Simulation summary

K3InNb2O8 in P-3m1 by PBEsol -> directionally averaged hole effective mass (harmonic mean) 2.437 m_e, isotropic shear modulus μ (Hill approximation) 25.31 GPa, Hill Young's modulus E_H 64.16 GPa, elastic modulus C11 98.36 GPa, elastic modulus C12 31.66 GPa
Zn2BeMnO4 in I-42m, tetragonal, -2.4% uniaxial deformation along [110] by CAM-B3LYP -> calculated band-gap energy 5.5 eV